Calculated properties

| Compound | System | Theory | Remark | ETS relative to the gas-phase reactant [eV] |
|---|---|---|---|---|
| splitting of Mo(CO)6* into Mo(CO)5* and CO* on the (321) face of molybdenum with preadsorbed oxygen at 10.8 × 10¹⁴ cm⁻² | surface cell area 1.67 nm² | optB88-vdW//rev-vdW-DF2 | the same calculation in rev-vdW-DF2 missed its lab check on clean surfaces' barriers; the layer rearranges into a higher form than its reference, and a lower one may exist; any barrier to entering the layer is left out | -0.01 |
| elementary step BH3* → BH2* + H* on Cl-covered Rh(211) with 5.6 preadsorbed Cl atoms per nm² | surface cell area 1.07 nm² | r2SCAN+rVV10//rev-vdW-DF2 | the same calculation in rev-vdW-DF2 missed its lab check on clean surfaces' barriers; any barrier to entering the layer is left out; the slab's lower magnetic state isn't used | -2.12 |
| HCOOH(ads) → CHOH(ads) + O(ads) on Ir(111) at a CH2CHCH2 precoverage of 2.9 nm⁻² | surface cell area 1.03 nm² | rev-vdW-DF2 | this method missed its lab check on clean surfaces' barriers; any barrier to entering the layer is left out | 0.28 |
| the reaction HI* → H* + I* on Ru(0001) precovered with 1.3 hfac per nm² | 1.59 nm² cell, hfac: hexafluoroacetylacetonate | r2SCAN+rVV10//rev-vdW-DF2 | the same calculation in rev-vdW-DF2 missed its lab check on clean surfaces' barriers; any barrier to entering the layer is left out; the saddle is mainly another motion than the bond's breaking | -1.08 |